Computed values

With ωB97X-D3(BJ), we obtain for the transition state of the gas-phase oxidative addition Pt(CH3)2(CO)2 + SiH2Cl2 → Pt(SiH2Cl)(CH3)2Cl(CO)2 (singlet path) a Si-Cl distance (breaking bond) of 2.32 Å, a Mayer bond order (MBO) of the Si–Cl bond being broken of 0.76, a distance between the Pt and Si atoms of the bond being made of 2.49 Å, a Mayer bond order between the bond-forming Pt and Si atoms of 0.52, a distance between the Pt and Cl atoms of the bond being made of 2.55 Å and a Mayer bond order between the bond-forming Pt and Cl atoms of 0.32.
With ωB97X-D3(BJ), we obtain for the gas-phase ligand exchange CrO2Cl2 + SiH2Cl2 → CrH(O)2Cl + SiHCl3 a length of the newly formed Si–Cl bond in the second product of 2.03 Å, a Si-Cl Mayer BO (bond formed, product 2) of 1.22 and a Hirshfeld charge on Si in the second product of 0.35 e.
Calculations on the pre-reaction complex of the gas-phase ligand exchange RuH2Cl2 + SiH4 → RuH3Cl + SiH3Cl (in the S = 1 spin state) with ωB97X-D3(BJ) yield a d(Si–Cl) for the bond formed by the reaction of 3.45 Å and a MBO(Si–Cl) for the bond formed during the reaction of 0.00.
Calculations on the gas-phase oxidative addition of SiH2Cl2 to IrH(PF3)3 to form IrH(SiH2Cl)Cl(PF3)3 with ωB97X-D3(BJ) (remark: the path may end in a higher isomer of the product) yield a Si···Cl distance for the cleaved bond in the product of 4.79 Å, a BO_Mayer(Si–Cl) of the broken bond in the product of 0.11, a newly formed Ir–Si bond distance in the product of 2.36 Å, an Ir-Si Mayer BO (bond formed, product) of 0.90, a newly formed Ir–Cl bond distance in the product of 2.43 Å and an Ir-Cl Mayer BO (bond formed, product) of 0.68.